{"formula": "β-Si3N4", "sg": "P63/m", "case": "vanadium (V, which isn't a vacancy) on Si's site, charge 0, spin 1/2, about Cs symmetry, nucleus: V with 4 N at 1.84 to 1.87 Å, part of the defect and with the most spin", "xc": "r2SCAN on HSE06 geometries", "remark": "not checked against measurements", "CQ(⁵¹V) [MHz]": 5.45}
{"formula": "tetragonal germanium oxide", "case": "vanadium-for-Ge substitution, charge -1, spin 1, about D2h symmetry, nucleus: V with 6 O at 1.97 Å, part of the defect and with the most spin", "xc": "r2SCAN on HSE06 geometries", "remark": "not checked against measurements", "CQ(⁵¹V) [MHz]": 9.45}